Calculated properties

crystal  system  method  result
Zn+Hf co-substituted Al0.75Sc0.25N in the zinc blende structure (cation site fractions: Zn 2.08%, Hf 2.08%)  zero pressure, one Al34Sc12HfZnN48 SQS  r2SCAN+rVV10  effective coordination number around Al 4.0; average length of bonds to Al 1.907 Å; effective coordination number around Sc 4.0; average length of bonds to Sc 2.067 Å; effective coordination number around Zn 4.0; average length of bonds to Zn 2.036 Å
Al0.75Sc0.25N:Ca,Hf (4.17 and 4.17 cat%, respectively), layered hexagonal structure with the layers fixed flat  zero pressure, one Al32Sc12Hf2Ca2N48 SQS  r2SCAN+rVV10  effective coordination number around Al 4.5; average length of bonds to Al 1.974 Å; effective coordination number around Hf 4.8; average length of bonds to Hf 2.083 Å; effective coordination number around Sc 4.8; average length of bonds to Sc 2.115 Å